DFT results

Formula & Symmetry & Functional & Result \\
\hline
trigonal Co2Al2Ge & P-3m1 & DFT (r2SCAN) & ⟨q_Bader⟩(Co) -1.74 e; ⟨q_Bader⟩(Al) 1.82 e; ⟨q_Bader⟩(Ge) -0.17 e \\
Ti8IrAl2 & Immm & DFT (r2SCAN) & volume 16.9 Å^3/atom \\
triclinic C8H7CoNO5 & P-1 & r2SCAN+rVV10 & enthalpy of formation -0.55 eV/atom \\
hexagonal Rb4KNaBi2 & P-6m2 & r2SCAN+rVV10 & theoretical Eg^dir 0.27 eV; theoretical energy gap including spin-orbit interaction 0.00 eV \\
Sr3AsN & P21/m & r2SCAN with spin–orbit coupling & valence-band spin splitting Δv 0.00 meV; VB spin-splitting coefficient α 0.00 eV Å; spin-orbit-induced spin splitting in the conduction band 0.00 meV; conduction-band spin-splitting coefficient α 0.00 eV Å \\
Na3PtO4 & P2/c & DFT (r2SCAN) & ⟨q_Bader⟩(Na) 0.87 e; ⟨q_Bader⟩(Pt) 1.71 e; ⟨q_Bader⟩(O) -1.08 e \\
orthorhombic VRh5 & Cmmm & DFT (r2SCAN) & net magnetization 0.00 μ_B/atom \\
Pd2Cu3Zn4 & C2/m & DFT (r2SCAN) & spectral extent of optical hyperbolicity 0.00 eV; mean imaginary dielectric constant ε₂ due to interband transitions at wavelengths of 800 to 2500 nm 22 \\
orthorhombic KLaPaS4 & Imma & r2SCAN+rVV10 & electron effective mass along b 0.97 m_e; me* along c 2.5 m_e; effective electron mass in the a direction 3.1 m_e \\
tetragonal La6Fe9Al4As & I4/mcm & DFT (r2SCAN) & enthalpy of formation -0.32 eV/atom \\
Li2CuFeO4 & P2/m & r2SCAN+U & E_hull 25 meV/atom; density 4.62 g/cm3 \\
tetragonal Sc5Co4Ag & P4/mmm & DFT (r2SCAN) & maximum spin moment within an atomic sphere 1.26 Bohr magnetons \\
orthorhombic Ni3Rh2Cu & Fddd & DFT (r2SCAN) & volume 11.9 Å^3/atom \\
monoclinic Rb2Cu2CrTe4 & C2/m & r2SCAN+rVV10 & plasma frequency 2.10 eV; vF,rms 4.15 ×10⁵ m/s; resistivity–mean free path product (ρλ) 47.7 ×10⁻¹⁶ Ω m²; smallest principal plasma frequency 0.17 eV; largest intraband plasma frequency 2.85 eV; resistivity–mean free path product along the best axis 28.1 ×10⁻¹⁶ Ω m² \\
monoclinic PrCuS2 & P2_1/c & DFT (r2SCAN) & EFG tensor eigenvalue Vzz for Cu 1.81 ×10²¹ V/m²; Cu-site field-gradient asymmetry parameter 0.38; Cu NQCC (absolute value) 9.62 MHz; highest Cu NQR frequency 4.93 MHz \\
orthorhombic Mg2Pt5Sn & Pbam & hybrid DFT (HSE06) & theoretical VBM–CBM gap 0.00 eV \\